## UP2O7 (#1)
r²SCAN+U results
bulk modulus: 43 GPa

## Sc6Ni5Al (#65)
r2SCAN meta-GGA results
abs. cross section per particle volume (small sphere in water, 400–700 nm): 17 μm²/μm³
abs. cross section per particle volume (small sphere in water, 700–1350 nm): 11 μm²/μm³

## Pr2O2S (#164)
r²SCAN shifted to the HSE06 gap results
remark: 4f levels left out
direct-transition absorption onset at α = 1 × 10⁴ cm⁻¹: 4.74 eV
computed onset energy in excess of the band gap E_g: 0.82 eV
direct-transition absorption onset at α = 10 × 10⁴ cm⁻¹: 5.04 eV
direct absorption coefficient at 589 nm: 0.00 per μm
photovoltaic efficiency limit of a 0.5 μm film from direct optical transitions: 0.0 %

## Lu2MgGe2 (#127)
r2SCAN meta-GGA results
number of electrons in occupied 5d states per Lu atom: 2.4
E_F-referenced center of mass of the occupied Lu 5d partial DOS: -2.52 eV
number of electrons in occupied 4f states per Lu atom: 14
E_F-referenced center of mass of the occupied Lu 4f partial DOS: -5.14 eV
number of electrons in occupied 4s states per Ge atom: 1.3
E_F-referenced center of mass of the occupied Ge 4s partial DOS: -9.09 eV